First-principles data

We ran r²SCAN on the (121) surface of V<sub>5</sub>GaC<sub>2</sub> (space group Immm, No. 71) and found that its vacuum work function is 4.20 eV.